Calculated properties

With HSE06+rVV10 on r2SCAN+rVV10 geometries, we obtain for single In atom on free-standing ML 1H-MoSe2 with one empty Se column (remark: not checked against measurements; the top is a crossing of two electronic states) an energy barrier for passing through the monolayer from the landing site of 2.35 eV. Calculations on an O atom (neighbours Ga at 1.97 Å (which has 4 O), Ga at 1.99 Å (4 O), Ga at 2.02 Å (4 O), Zn at 2.20 Å (5 O); 2.43 Å from the defect) at an O vacancy (charge +2; the missing O was bonded to 1 Ga and 2 Zn; nearest metals Zn at 1.9 Å, Ga at 2.1 Å, Zn at 2.6 Å, Zn at 2.8 Å and Zn at 3.3 Å) in amorphous InGaZnO4 (a-InGaZnO4) (broadened by 1 eV, energy scale aligned to the experimental peak of ZnO) with LAK with a full core hole on r2SCAN geometries (remark: such values missed their lab check; a learned potential made the glass) yield an O K-edge absorption onset at a cross section of 0.25 Mb of 532.37 eV, a normalized first moment of the O K-edge XAS spectrum over 528–548 eV of 538.57 eV, an O K-edge XAS peak position (1st of 3 peaks) of 533.7 eV, an O K-edge absorption peak energy (2nd of 3 peaks) of 539.4 eV and an O K-edge XANES peak position (peak 3 of 3) of 543.5 eV. With r2SCAN meta-GGA, we obtain for an O atom (bonded to 1 Ga and 3 Zn; 2.96 Å from the defect) at an O vacancy (charge +2; the missing O was bonded to 1 Ga and 2 Zn; nearest metals Ga at 1.9 Å, Zn at 2.9 Å, Ga at 2.9 Å, Zn at 3.0 Å and Zn at 3.1 Å) in amorphous Ga-Zn oxide (Ga:Zn = 2:1) (remark: not checked against measurements; a learned potential made the glass; without the cell's charged background, about 0.2 eV higher per unit of positive charge; with the core hole its sign may differ) an O 1s XPS binding energy shift (initial-state approximation) referenced to the mean of all O sites in the defect-free film of 0.08 eV and a ΔEB(O 1s, initial state) with respect to the same site in the defect-free cell of 0.36 eV. With r2SCAN ΔSCF on r2SCAN+rVV10 geometries, we obtain for a Cl atom (in Cl2HSi; bonded to Si; one of 2 alike) of reacted SiHCl3 (split into Cl2H2OSi (with OH from the slab, with no bond to the surface) and Cl (on Si)) on Si(100)-(2×1) with every dimer capped by one OH and one H, the OH groups aligned on one side of the row (surface coverage 0.85 nm⁻²) (remark: its lab check passed, but had no case like this; other products may be lower) a Cl 2p3/2 core-electron binding energy (CEBE) from the adsorbate-free substrate's vacuum level on a scale anchored to one measured line of 204.64 eV. Calculations on the surface reaction MoCl4_ads → MoCl3_ads + Cl_ads on Mo(110) with 5.3 × 10¹⁴ cm⁻² of preadsorbed Cl (surface cell area 1.12 nm²) with RPBE//rev-vdW-DF2 (remark: the layer rearranges into a higher form than its reference, and a lower one may exist; it may split as it lands; further bonds break past the saddle) yield a forward barrier Ea,fwd, referenced to the adsorbed reactant of 0.65 eV. Calculations on polar Pca2₁ ZrO2 containing Ca on 3.12% of cation sites together with compensating O-site vacancies on 1.56% of O sites ((111)-oriented film at +2% epitaxial strain, biaxial, one Zr31CaO63 special quasirandom structure, uniform switching in which polar layers become spacers and vice versa) with DFT-LDA (remark: the same calculation in r2SCAN+rVV10 missed its lab check; real films switch at far lower fields) yield a forward intrinsic coercive field (maximum-slope estimate from the switching path) of 7.6 MV/cm and an Ec (intrinsic, max. path slope, backward) of 5.2 MV/cm. With HSE06 hybrid DFT, we obtain for substitutional Pt (Pt_{Ge}) in germanium (Ge) (remark: an unsure finite-size correction; spin-orbit coupling matters here, and is left out; less sure for a partly filled d or f shell; this method missed its lab check) an acceptor ionization energy (-1/0) of 0.50 eV and a transition level ε(-1/0) measured down from the CBM of 0.26 eV. In the lab, Ge (Fd-3m) shows a defect level above the valence band of 0.04 eV (for Pt, acceptor) and a defect level below the conduction band of 0.2 eV (for Pt, acceptor). With transition-state theory on optB88-vdW//r2SCAN+rVV10, we obtain for the reaction [C5H9N2]* + RuO4 → [C5H9N2]O2RuO2* at a full inhibitor layer of 1,3-dimethylimidazol-2-ylidene (bound by IMe + H* → C5H9N2*; 0.7 per nm²) on SiOCH model surface of methylated a-SiO2 (2.8 Si-CH3/nm², 1.4 OH/nm²) (surface cell area 1.45 nm², p = 10 Pa) (remark: not checked against measurements; a product has no bond to the surface, and might desorb; an unconfirmed saddle; one patch of a glass that a learned potential made; the product can fall back, so it assumes a further step that takes 1 s; the slab may have a lower form; with estimated vibrations) a log10 of the net rate per site in s⁻¹ at 150 °C, for this reaction in the absence of competing ones of -4.8, a log10 of the net rate per site in s⁻¹ at 250 °C, for this reaction in the absence of competing ones of -6.3 and a log10 of the net rate per site in s⁻¹ at 350 °C, for this reaction in the absence of competing ones of -7.4.